Computed values

Formula & Symmetry & Case & Functional & Remark & Result \\
\hline
MeSH adsorbed on Ru(0001), with a quarter layer of O in hcp hollows (2×2) & - & coverage 0.99 per nm², intact & rev-vdW-DF2 & - & shortest bond length between an S atom of the adsorbate and an Ru atom of the surface 2.40 Å \\
dissociation of gaseous ZrCl4(PH3)⁺ into ZrCl3(PH3) and Cl⁺ & - & - & ωB97M-V//ωB97X-D3(BJ) & not checked against measurements & reaction energy for dissociation at 0 K 7.95 eV \\
methylated a-SiO2 representing SiOCH, with surface densities of 2.8 nm⁻² for Si-CH3 and 1.4 nm⁻² for OH & - & reaction [C4H11O3Si]* + Ru(tmm)(CO)3 → [C4H11O3Si]Ru(tmm)(CO)2* + CO (Ru(tmm)(CO)3 = tricarbonyl(trimethylenemethane)ruthenium) at a full inhibitor layer of butyltrihydroxysilane (bound by Si(nBu)(OH)3 → SiC4H11O3* + H*; 2.8 per nm²), less one molecule per cell,, 1.45 nm² cell, gas at 10 Pa & transition-state theory on r2SCAN+rVV10 & not checked against measurements; an unconfirmed saddle; one patch of a glass that a learned potential made; the slab may have a lower form; with estimated vibrations & log10(r_net / s⁻¹) per site at 150 °C, competing reactions neglected -15.8; log10(r_net / s⁻¹) per site at 250 °C, competing reactions neglected -12.9; log10(r_net / s⁻¹) per site at 350 °C, competing reactions neglected -10.9 \\
Langmuir–Hinshelwood step cyclo[C(CC)CHCH(O)CHCHCH](a) + O(a) → cyclo[C(CC)CCH(O)CHCHCH](a) + OH(a) over Mo(111) & - & - & rev-vdW-DF2 & this method missed its lab check & activation barrier from reactants adsorbed at infinite separation 1.53 eV \\
the gas-phase reaction SiCl(CH3)3 + Si(OH)(CH3)(OSiH3)2 → Si(CH3)(OSiH3)2(OSi(CH3)3) + HCl & - & second reactant: a molecular model of a silanol beside a methyl; surface modeled: a low-k organosilicate & ωB97M-V//ωB97X-D3(BJ) & not checked against measurements & 298 K activation enthalpy for the singlet channel measured from the separated-reactant asymptote 94.2 kJ/mol \\
gas-phase dissociative ionization e⁻ + Ni(CO)2(SMe2) → Ni(CO)(SMe2)⁺ + CO + 2 e⁻ & - & - & B2GP-PLYP-D3(BJ)//ωB97X-D3(BJ) & not checked against measurements; the double hybrid and the other functionals disagree & minimum energy thermochemically required for the reaction at 0 K 9.58 eV \\
the gas-phase abstraction TaCl5 + CH3 → TaCl4 + CH3Cl & - & - & r2SCAN-D4//ωB97X-D3(BJ) & the same calculation in ωB97M-V missed its lab check on transition metals' reaction enthalpies; strong spin-orbit coupling is left out & ΔrH(298 K) 29.1 kJ/mol \\
gaseous Mo(NMe2)2 & - & name: bis(dimethylamido)molybdenum & r2SCAN-D4//ωB97X-D3(BJ) & - & relative electronic energy of the triplet (quintet = 0) 0.65 eV \\
gaseous TiF4(AsH3) & - & name: (arsine)tetrafluorotitanium & ωB97X-D3(BJ) & - & net atomic charge of titanium in the Hirshfeld scheme 0.69 e; lowest Hirshfeld (stockholder) charge at any one fluorine centre -0.23 e; highest net charge on an individual fluorine atom from Hirshfeld population analysis -0.22 e; Hirshfeld charge on the arsine ligand 0.22 e \\
Ca-doped monoclinic Hf0.5Zr0.5O2 (P21/c) with Ca on 3.12% of cation sites and charge-compensating vacancies on 1.56% of O sites & - & clamped to the polar phase's (001) plane at -1% biaxial strain, in its own lowest orientation, one quasi-random Zr16Hf15CaO63 cell & DFT-PBEsol & not checked against measurements & pseudocubic lattice parameter, shortest axis 4.988 Å; median of the three pseudocubic lattice parameters 5.192 Å; longest edge of the pseudocubic cell 5.332 Å \\
N(Si)2 dangling-bond defect near the interfaces of Si3N4 with the polar faces of Al0.25Ga0.75N & - & 3.4 Å into the amorphous Si3N4 from interface 2, the N face, (000-1), of Al0.25Ga0.75N against Si3N4 & DFT-HSE06 & one site in one model; the defect moves or rebonds away from this site; this method missed its lab check & E(+1/0) − EV, with EV of Al0.25Ga0.75N 1.45 eV; CTL (+1/0) depth below the Al0.25Ga0.75N CBM 2.27 eV; ε(+1/0) − E_VBM, a-Si3N4 0.82 eV; EC − Et (+1/0, a-Si3N4) 3.62 eV \\
bixbyite indium sesquioxide & Ia-3 & Ge_{In}–N_{O} complex, charge +1, spin 1/2, on the In site with 6 O at a mean 2.18 Å, about C1 symmetry, nucleus: In with 5 O at 2.13 to 2.32 Å and 1 N at 2.25 Å, 2.25 Å from the atom with the most spin & r2SCAN on HSE06 geometries & this charge is never the stable one; the isotropic part lacks core polarization & Fermi contact hyperfine parameter a of ¹¹⁵In -147 MHz; axial hyperfine parameter b for indium-115 (with A∥ = a + 2b) -3.62 MHz \\
free pair of neutral argon and lead atoms & - & lowest electronic state found, classical scattering by the repulsive part of the potential, by centre-of-mass energy & scalar-relativistic MP2 & not checked against measurements & momentum-transfer cross section at 100 eV 4.93 Å²; momentum-transfer cross section at 300 eV 2.95 Å²; momentum-transfer cross section at 1000 eV 1.57 Å²; momentum-transfer cross section at 3000 eV 0.803 Å² \\
Si(100)-(2×1), with one Cl on each dimer atom & - & tricarbonyl(2,3-dimethylbutadiene)ruthenium adsorbed, 1.18 nm² cell, gas at 10 Pa & transition-state theory on HSE06-D3(BJ)//r2SCAN+rVV10 & not checked against measurements & log10 of the equilibrium fractional coverage by the intact molecule at 250 °C, ignoring reactions -9.3 \\
HI* + O* → OH* + I* on the silicon-terminated (112) surface of tetragonal WSi2 & - & - & harmonic transition-state theory on rev-vdW-DF2 & this method missed its lab check on barriers; the surface itself rearranges & log₁₀(k1/s⁻¹), forward step, per site with θ = 1 for each adsorbed reactant, T = 200 °C 12.3; log₁₀(k1/s⁻¹), forward step, per site with θ = 1 for each adsorbed reactant, T = 300 °C 12.3; log₁₀(k1/s⁻¹), forward step, per site with θ = 1 for each adsorbed reactant, T = 400 °C 12.2; log10 of the reverse rate constant in s⁻¹ at 300 °C, per site at unit coverages -1.7 \\
low-density non-crystalline InGaZnO4 (mass density 5.24 g/cm³) & - & O atom (bonded to 2 In and 2 Zn; 3.84 Å from the defect) at an O vacancy holding two H (charge +2; as one H on metal and a hydroxyl; the missing O was bonded to 2 Ga and 1 Zn; nearest metals Ga at 1.9 Å, Ga at 1.9 Å, Zn at 2.6 Å, In at 3.6 Å and Ga at 3.8 Å) & LAK on r2SCAN geometries & such values missed their lab check; a learned potential made the glass & ¹⁷O quadrupolar coupling constant C_Q -1.33 MHz \\
the aqueous conversion of [Cd(HO2)2(H2O)4] (octahedral, singlet, ligand bound by 2 O, protonated at O ×2) to [Cd(HO2)2(H2O)3] (square pyramidal, singlet, ligand bound by 2 O, protonated at O ×2) & - & balanced by liquid water; ligand, in any protonation state: peroxide & r2SCAN-D4/SMD//B3LYP-D4 with no outer waters & not checked against measurements & standard-state Gibbs free energy change (25 °C) -3.0 kJ/mol \\
B-substituted GaN in the layered hexagonal phase, kept flat, with B at 16.7% cation-site occupancy & - & clamped to the wurtzite phase's (0001) plane at 0% biaxial strain, one quasi-random Ga40B8N48 cell & DFT-r2SCAN & not checked against measurements & a 3.076 Å; c lattice parameter 5.432 Å \\
bare W(110) & - & H2 adsorbed on a full inhibitor layer of aniline (bound by aniline → C6H6N* + ½ H2; 2.0 per nm²), 1.48 nm² cell & RPBE//r2SCAN+rVV10 & r2SCAN+rVV10 missed its lab check on layers' densities and losses; includes a rearrangement of the surface; the adsorbed molecule has a nearly broken bond & molecular ΔE_ads (negative for binding) 0.03 eV \\
nitrided SiO2/Si(001) & - & Si atom (bonded to 4 O at 1.60 to 1.63 Å; bonded to the added O; 2.2 Å into the amorphous SiO2 from the interface) at an N dangling bond (backed by two Si) with O in place of the N (charge 0; 1.9 Å into the amorphous SiO2 from the interface) in a stack & HSE06 ΔSCF & atoms' shifts narrowly missed their lab check; one small model of the interface; the frozen core made Si's shifts 12% too large in test molecules & XPS binding-energy shift of Si 2p from the same atom's defect-free value 0.45 eV \\
orthorhombic Rh5Si3 & Pbam & r2SCAN structure, axes c < a < b & DFT-HSE06 & - & Sharvin conductance per unit area through the (001) plane 0.392 ×10¹⁵ S/m²; Sharvin conductance per unit area through the (100) plane 0.467 ×10¹⁵ S/m²; Sharvin conductance per unit area through the (010) plane 0.322 ×10¹⁵ S/m²; Sharvin conductance per unit area through the (110) plane 0.429 ×10¹⁵ S/m²; Sharvin conductance per unit area through the (101) plane 0.416 ×10¹⁵ S/m²; Sharvin conductance per unit area through the (011) plane 0.389 ×10¹⁵ S/m² \\
ZrO2 in the polar orthorhombic Pca2₁ phase with Sr on 6.25% of the cation sublattice, layered by filling adjacent cation planes ⊥ b in turn, and charge-compensating vacancies on 3.12% of O sites & - & stress-free, Zr30Sr2O62 cell & DFT-r2SCAN & not checked against measurements & polycrystalline bulk modulus in the Hill approximation 183 GPa; Hill-averaged shear modulus 89 GPa \\
4H-carborundum & - & point defect Li_{C}, 4H polytype, quasi-cubic (k) C site, charge +3, Li relaxed off the site, like an interstitial beside a vacancy, no free-carrier scattering, averaged over directions & PBEsol (partly with r2SCAN force constants) + T-matrix and Boltzmann transport & the same calculation in r2SCAN missed its lab check on dopants that give free carriers; the defect's scattering is probably a little low; from a small supercell, whose images affect the defect strongly & κL at room temperature with 1 × 10¹⁷ defects/cm³ 423 W/mK; κL at room temperature with 1 × 10¹⁸ defects/cm³ 402 W/mK; lattice thermal conductivity at room temperature for a defect concentration of 1 × 10¹⁹ cm⁻³ 309 W/mK; κL at room temperature with 1 × 10²⁰ defects/cm³ 155 W/mK \\
reactant-side complex (gas-phase insertion, WOF4 + SiH2 → WO(SiH2F)F3) & - & singlet & ωB97M-V//ωB97X-D3(BJ) & not checked against measurements & relative enthalpy at 298 K (vs. separated reactants) -21.8 kJ/mol \\
antipolar Pbca Hf0.5Zr0.5O2 (100) slab in vacuum (6 cation layers) & - & indexed on a 10.0 × 5.2 × 5.1 Å cell, Hf and Zr in alternate planes, 1×2 cell, bare & r2SCAN+rVV10 & not checked against measurements; the k-mesh can miss a band edge & electron affinity measured from the bulk EC to the mean of the two surface vacuum levels 3.36 eV \\
the reaction Al(CH3CH(CH3)O)I2* → Al(CH3CH(CH3)O)I* + I* on Al-terminated Al3Ti(110) & - & - & r2SCAN+rVV10//rev-vdW-DF2 & the same calculation in rev-vdW-DF2 missed its lab check; the top lies below the separated reactants or products & reaction barrier measured from the adsorbed reactant 0.14 eV; ETS relative to the gas-phase reactant -2.91 eV \\
orthorhombic titanium disilicide & Fddd & point defect Mn_{Si}, with a the shortest axis and c the longest & DFT-r2SCAN & not checked against measurements & relative formation energy of Mn (most stable site = 0) under extreme Ti-rich conditions, at which a native defect forms at no energy cost 0.00 eV; relative formation energy of Mn (most stable site = 0) under extreme Si-rich conditions, at which a native defect forms at no energy cost 4.52 eV; formation energy relative to the most stable Mn site, at the midpoint of the chemical potential range 1.77 eV \\
2H-tungsten disulphide & P63/mmc & point defect Na_{W} & r2SCAN+rVV10 with HSE06 band edges & - & highest stable charge state 0.00 e \\
gaseous TeOF2⁺ & - & doublet, cation of: difluorooxotellurium & ωB97X-D3(BJ) & - & net atomic charge of tellurium in the Hirshfeld scheme 1.18 e; net atomic charge of oxygen in the Hirshfeld scheme -0.01 e; Hirshfeld charge on each F atom -0.09 e; Hirshfeld spin density on Te 0.04; Hirshfeld spin density on O 0.93; Hirshfeld spin on each F 0.01 \\
non-crystalline Al2O3 with 7.2 surface OH groups per square nanometer & - & reaction Mo(MeCp)(CO)2(NO) → Mo(MeCp)(CO)(NO)* + CO (Mo(MeCp)(CO)2(NO) = dicarbonyl(methylcyclopentadienyl)(nitrosyl)molybdenum) at a full inhibitor layer of acetylacetone (enol) (bound by Hacac + OH* → C5H7O2* + H2O; 3.6 per nm²), less one molecule per cell,, 1.11 nm² cell, gas at 10 Pa & transition-state theory on rev-vdW-DF2//r2SCAN+rVV10 & not checked against measurements; one patch of a glass that a learned potential made; the slab has a lower form; with estimated vibrations & log10 of the surface reaction rate constant relative to the adsorbed state, k in s⁻¹, T = 250 °C -10.4 \\
CsCl-type RuAl(110) / about 10 Å of melt-quenched TaN / CsCl-type RuAl(110) junction & - & mean of 3 small samples, listed from the bottom up, close-packed rows parallel & r2SCAN + Landauer transport & this method missed its lab check on sharp joins of pure metals; a learned potential made the glass; it has moments that may be an artifact & resistance-area product 6.12 fΩ m² \\
C & Fd-3m & interstitial C, charge -1, spin 1/2, about C2v symmetry, nucleus: C with 3 C at 1.30 to 1.41 Å, part of the defect and with the most spin & PBEsol on HSE06 geometries & - & isotropic HFCC for ¹³C 38.1 MHz; anisotropic ¹³C HFC A_aniso (A∥ = A_iso + 2A_aniso) 61.8 MHz; net unpaired spin inside the atomic Voronoi polyhedron 0.521 electrons \\